P substituting for Ni at the (101) twin boundary in MnP-type NiSi, most stable site, one solute atom per 1.01 nm² / r2SCAN / smallest P-Ni spacing around the P solute: 2.20 angstrom / smallest P-Si spacing around the P solute: 2.46 angstrom / net atomic charge of the P solute (Bader): -0.63 e / Voronoi atomic volume of segregated P: 13.3 Å³